First-principles data

## RuPd2Be3 (P4/mmm)
r2SCAN results
total magnetic moment per atom: 0.00 μB/atom

## Chevrel-phase TlMo6S8
r2SCAN results
remark: the magnetic order is undecided
total magnetic moment per atom: 0.08 μB/atom